DFT results

aqueous Si-N acid hydrolysis of SiF3-NHSiF3 (SiN cluster model) with H3O⁺, 3 extra explicit H2O, [etchant] = 1 M, associative pathway by ωB97M-V/C-PCM//B3LYP-D4 (remark: this method missed its lab check; probably too high, as the hydronium must stay beside the bond) => Gibbs free energy of the fourth transition state (Si-N bond cleavage) relative to the separated reactants at 25 °C 38.7 kJ/mol, Gibbs free energy change from the separated reactants to the product complex at 25 °C 22.0 kJ/mol
cleavage of the Zr–O bond by H2SO4 in water for the Zr(OH)3-OZr(OH)3 cluster model of ZrO2, 3 additional explicit water molecules, 1 M preassociated etchant, incoming ligand binds to the metal first by r2SCAN-D4/SMD//B3LYP-D4 (remark: this method missed its lab check; includes the metal's uptake of water; the metal may hold too few waters; forms with a further bridge, which can be much lower, were left out) => Gibbs free energy of the fourth transition state (Zr-O bond cleavage) relative to the separated reactants at 25 °C -98.5 kJ/mol
hydrolytic cleavage of the silicon–nitrogen bond of the SiBN model compound SiF3-NHBH2 facilitated by aqueous H3PO4, 3 extra explicit H2O, [etchant] = 1 M, associative pathway by r2SCAN-D4/SMD//B3LYP-D4 (remark: this method missed its lab check) => Gibbs free energy of the fourth transition state (Si-N bond cleavage) relative to the separated reactants at 25 °C 22.6 kJ/mol, Gibbs free energy change from the separated reactants to the product complex at 25 °C -30.4 kJ/mol
cleavage of the Si–N bond in the silicon nitride model cluster Si(NH2)F2-N(SiH3)2 by aqueous OH⁻ in the presence of N(CH3)4⁺, associative route in 1 M pre-associated etchant with 3 extra explicit solvent waters by LC-ωPBE-D3(BJ)/SMD//B3LYP-D4 (remark: this method missed its lab check) => Gibbs free energy of the fourth transition state (Si-N bond cleavage) relative to the separated reactants at 25 °C 6.4 kJ/mol, Gibbs free energy change from the separated reactants to the product complex at 25 °C -76.8 kJ/mol
cleavage of SiH(NH2)2-SiH3 at its Si-Si bond by HF in water, as a cluster model for silicon-rich nitride, 3 extra explicit H2O, [etchant] = 1 M, associative pathway by ωB97M-V/SMD//B3LYP-D4 (remark: this method missed its lab check) => Gibbs energy of the fourth transition state relative to the separated reactants (Si-Si breaks, 25 °C) -21.1 kJ/mol, ΔG_INT4 relative to infinitely separated reactants (bond cleaved, new group on the centre), 25 °C -49.6 kJ/mol, ΔG‡ of TS5 measured from the separated reactants (H-transfer step, 25 °C) -43.7 kJ/mol, Gibbs free energy change from the separated reactants to the product complex at 25 °C -181.7 kJ/mol
reaction SiF3-SiH(SiH3)2 + F⁻ (Si-Si cleavage, aqueous, Si cluster model), 3 extra explicit H2O, [etchant] = 1 M, associative pathway by r2SCAN-D4/SMD//B3LYP-D4 (remark: this method missed its lab check; in ωB97M-V/SMD it lies below a neighboring minimum, so is no barrier from that side) => free energy of TS4 (2 hydrogen transfers) relative to the isolated reactants at 25 °C -7.6 kJ/mol
cleavage of the Si–O bond in the Ga silicate model cluster SiF3-OGa(OH)2(H2O) by aqueous OH⁻, 3 extra explicit H2O, [etchant] = 1 M, associative pathway by ωB97M-V/C-PCM//B3LYP-D4 (remark: this method missed its lab check; the vibrations don't confirm a saddle; includes the metal's uptake of water; the metal may hold too few waters; forms with a further bridge, which can be much lower, were left out) => Gibbs energy ΔG of the fourth TS (silicon–oxygen bond cleavage and hydrogen transfer) relative to the separate reactants at 25 °C -53.7 kJ/mol